First-principles data

Q: What does MACE-MPA-0 (machine-learned potential) give for MnCo2CuN (space group P4/mmm)?
A: The formation energy is -0.10 eV/atom.

Task: estimate the MS-B86bl result for NbMn4Cd intermetallic (space group F-43m, cubic) (remark: doubtful).
Answer: formation energy 0.16 eV/atom

Q: What does r²SCAN give for the beryllium lead cadmium sulfide BePbCd2S4 (space group I-42m, tetragonal)?
A: The formation energy is -0.79 eV/atom.

Q: What does PBEsol give for Pb2SrCs2Se2S2 (space group C2/m, monoclinic)?
A: The formation energy is -1.10 eV/atom.

Q: What does WC give for Sr2SiF8 (space group C2/m, monoclinic)?
A: The formation energy is -3.59 eV/atom.

Q: What does PBEsol give for CdHg2ZnTe2S2 (space group Amm2)?
A: The formation energy is -0.31 eV/atom.

Task: estimate the MACE-MPA-0 (machine-learned potential) result for PdRb2AsP (space group P21/m, monoclinic).
Answer: formation energy -0.53 eV/atom

Task: estimate the HSE06 result for Sc3NiCu2 intermetallic (space group Cmmm, orthorhombic).
Answer: formation energy -0.36 eV/atom

Q: What does HSE06 give for GaIn2Zn3Pd3Rh3 (space group Cmm2, orthorhombic)?
A: The formation energy is -0.70 eV/atom.

Q: What does r²SCAN+rVV10 give for ZrFe3Co2 intermetallic (space group Imm2, orthorhombic)?
A: The formation energy is -0.16 eV/atom.

Task: estimate the r²SCAN+SOC result for Sc4ZrCu intermetallic (space group P4/mmm, tetragonal).
Answer: formation energy -0.07 eV/atom

Q: What does PET-MAD-S 1.6 (machine-learned potential) give for RhBa4AsBr2 (space group P2/m, monoclinic)?
A: The formation energy is -1.56 eV/atom.

Q: What does r²SCAN give for Zn4HgSSe4 (space group R3m, rhombohedral)?
A: The formation energy is -0.73 eV/atom.

Task: estimate the optB86b-vdW result for Ti4CoIrAl4 intermetallic (space group P-1, triclinic) (remark: doubtful: it includes the strain energy of another functional's geometry).
Answer: formation energy -0.46 eV/atom

Q: What does MACE-MPA-0+D3(BJ) (machine-learned potential) give for Zr2SnSe3S3 (space group P1, triclinic)?
A: The formation energy is -1.11 eV/atom.

Q: What does HSE06 give for Nb3TaMo4 (space group P4/mmm)?
A: The formation energy is -0.15 eV/atom.